1. Lu₂TlB₃ (#164): r²SCAN+rVV10 ΔHf -0.60 eV atom⁻¹